- reaction Ti(CH2)(CH3)Cp2* → Ti(CH3)Cp2* + CH2* on Si-terminated C54-TiSi2(111): rev-vdW-DF2 stretched Ti-C bond length in the TS geometry (bond breaking) 3.11 Å, magnitude of the TS imaginary frequency with the slab atoms held fixed 56 cm-1, total net Bader charge of the adsorbed species in the TS geometry -0.71 e, ZPE correction to the forward barrier -0.02 eV
- reaction Ti(N(CH3)2)2(Cp)* → Ti(N(CH3)2)2* + (Cp)* on Al-terminated γ-TiAl(110): rev-vdW-DF2 (remark: the saddle has no imaginary mode on a rigid slab; DFT didn't follow the whole path) stretched Ti-C bond length in the TS geometry (bond breaking) 4.20 Å, total net Bader charge of the adsorbed species in the TS geometry -1.28 e, ZPE correction to the forward barrier -0.13 eV
- *Ti(CH3)2Cl2 → *Ti(CH3)Cl2 + *CH3 on the Al-terminated (110) facet of Al3Ti: rev-vdW-DF2 (remark: the saddle has no imaginary mode on a rigid slab) stretched Ti-C bond length in the TS geometry (bond breaking) 3.73 Å, total net Bader charge of the adsorbed species in the TS geometry -1.80 e, ZPE correction to the forward barrier -0.05 eV